DFT results

formula	space group	system	theory	result
CdZn3Se2Te2	Cm	+2.4% biaxial strain in the (001) plane	hybrid DFT (HSE06)	distance from Cd to its farthest first-shell neighbor 2.833 Å; strain component in the direction normal to (001) -2.379 %
CdZnMg2Te4	Pm, monoclinic	+1.2% biaxial strain in the (001) plane	DFT (r2SCAN)	distance from Cd to its farthest first-shell neighbor 2.861 Å; strain component in the direction normal to (001) -1.106 %
Sr2PbO4-type cadmium stannate	-	-2.4% biaxial strain in the (100) plane	hybrid DFT (HSE06)	distance from Cd to its farthest first-shell neighbor 2.393 Å; strain component in the direction normal to (100) 2.046 %
ZnHg2Cd2Se5	Cm, monoclinic	+1.5% biaxial strain in the (001) plane	DFT (r2SCAN)	distance from Cd to its farthest first-shell neighbor 2.680 Å; strain component in the direction normal to (001) -1.852 %
Cd5ZnMgTe7	Cm, monoclinic	at 1 GPa	hybrid DFT (HSE06)	distance from Cd to its farthest first-shell neighbor 2.821 Å; (V − V_0)/V_0 -2.343 %
Cd4SSe3	Pmn2_1, orthorhombic	at 3 GPa	hybrid DFT (HSE06)	distance from Cd to its farthest first-shell neighbor 2.619 Å; (V − V_0)/V_0 -4.985 %
Cd3Be2STe4	Imm2, orthorhombic	at 2 GPa	DFT (r2SCAN)	distance from Cd to its farthest first-shell neighbor 2.817 Å; (V − V_0)/V_0 -3.691 %
CdAuCsSe2	Cmme, orthorhombic	-	DFT (r2SCAN)	distance from Cd to its farthest first-shell neighbor 2.705 Å
HgCdZn2S3Se	Pm, monoclinic	-1.2% biaxial strain in the (001) plane	hybrid DFT (HSE06)	distance from Cd to its farthest first-shell neighbor 2.564 Å; strain component in the direction normal to (001) 1.137 %
Zn2CdMgS4	Cm, monoclinic	+1.6% biaxial strain in the (001) plane	DFT (r2SCAN)	distance from Cd to its farthest first-shell neighbor 2.547 Å; strain component in the direction normal to (001) -1.786 %
CdP2 (cadmium diphosphide)	Pna2_1, orthorhombic	-1% uniaxial strain along [010]	DFT (r2SCAN)	distance from Cd to its farthest first-shell neighbor 2.609 Å; average lateral strain 0.328 %
ZnCdSeTe	I2_12_12_1, orthorhombic	at 2 GPa	hybrid DFT (HSE06)	distance from Cd to its farthest first-shell neighbor 2.768 Å; (V − V_0)/V_0 -3.701 %
Sr2CdO3	Imm2	+2.4% biaxial strain in the (001) plane	DFT (PBEsol)	distance from Cd to its farthest first-shell neighbor 2.536 Å; strain component in the direction normal to (001) -1.675 %
CdSiPBi	I212121	+2.4% uniaxial strain along [010]	DFT (r2SCAN)	distance from Cd to its farthest first-shell neighbor 2.858 Å; average lateral strain -0.868 %
Zn2HgCd3Te6	Cm, monoclinic	+3% biaxial strain in the (100) plane	hybrid DFT (HSE06)	distance from Cd to its farthest first-shell neighbor 2.872 Å; strain component in the direction normal to (100) -3.715 %
Sr4ZnCdBi4	Cm	+2.4% biaxial strain in the (001) plane	DFT (r2SCAN)	distance from Cd to its farthest first-shell neighbor 3.138 Å; strain component in the direction normal to (001) -3.164 %
Cd5MgS6	Cm, monoclinic	-2.4% biaxial strain in the (010) plane	DFT (r2SCAN)	distance from Cd to its farthest first-shell neighbor 2.539 Å; strain component in the direction normal to (010) 2.537 %
Hg3Cd2STe4	Cm, monoclinic	-1.6% uniaxial strain along [010]	DFT (r2SCAN)	distance from Cd to its farthest first-shell neighbor 2.859 Å; average lateral strain 0.543 %
Zn2CdS2Se	C222, orthorhombic	-	hybrid DFT (HSE06)	distance from Cd to its farthest first-shell neighbor 2.572 Å
CdLi2GeSe2Te2	Fmm2, orthorhombic	-1% biaxial strain in the (010) plane	hybrid DFT (HSE06)	distance from Cd to its farthest first-shell neighbor 2.828 Å; strain component in the direction normal to (010) 0.602 %
Sn2CdI6	C2/m, monoclinic	+1% uniaxial strain along [100]	r²SCAN+rVV10	distance from Cd to its farthest first-shell neighbor 3.033 Å; average lateral strain -0.265 %
Cd2STe	Pmn2_1, orthorhombic	at 0.5 GPa	hybrid DFT (HSE06)	distance from Cd to its farthest first-shell neighbor 2.826 Å; (V − V_0)/V_0 -1.026 %
Cd2CaCs2Se4	C2/m, monoclinic	-2% biaxial strain in the (010) plane	DFT (r2SCAN)	distance from Cd to its farthest first-shell neighbor 2.764 Å; strain component in the direction normal to (010) 1.323 %
MgBeCd4Se2Te4	C2	+1% uniaxial strain along [010]	DFT (r2SCAN)	distance from Cd to its farthest first-shell neighbor 2.827 Å; average lateral strain -0.381 %
Cd2MgS2Se	Imm2, orthorhombic	at 1 GPa	hybrid DFT (HSE06)	distance from Cd to its farthest first-shell neighbor 2.624 Å; (V − V_0)/V_0 -1.714 %
CdPb3Te4	Pmmm, orthorhombic	-2% biaxial strain in the (001) plane	DFT (r2SCAN)	distance from Cd to its farthest first-shell neighbor 3.173 Å; strain component in the direction normal to (001) 1.407 %
Cd5Se3Te2	Imm2	-0.8% biaxial strain in the (010) plane	hybrid DFT (HSE06)	distance from Cd to its farthest first-shell neighbor 2.834 Å; strain component in the direction normal to (010) 0.745 %
MgCd4S2Se3	Imm2	+1.5% biaxial strain in the (001) plane	DFT (r2SCAN)	distance from Cd to its farthest first-shell neighbor 2.653 Å; strain component in the direction normal to (001) -2.294 %
Cd3Ca2Se4Te	Cm, monoclinic	+2.25% uniaxial strain along [100]	hybrid DFT (HSE06)	distance from Cd to its farthest first-shell neighbor 3.120 Å; average lateral strain -0.598 %
Sn3Cd2O8	C2/m, monoclinic	at 3 GPa	DFT (r2SCAN)	distance from Cd to its farthest first-shell neighbor 2.385 Å; (V − V_0)/V_0 -2.584 %
CdHgZn2Te4	Cm	+1% uniaxial strain along [100]	hybrid DFT (HSE06)	distance from Cd to its farthest first-shell neighbor 2.845 Å; average lateral strain -0.257 %